[ωB97M-V/SMD//B3LYP-D4 with no outer waters] aqueous [Sn(NH2OH)2(H2O)2]²⁺, distorted seesaw, singlet, ligand bound by 2 O on N, protonated at amine N ×2; ligand, in any protonation state: hydroxylamine: lowest Wiberg bond order from Sn to the ligand's O on N = 0.47, highest Wiberg bond order from Sn to the ligand's O on N = 0.50, Sn–O_w Wiberg bond index (min) = 0.20, largest Sn–water Wiberg bond order = 0.25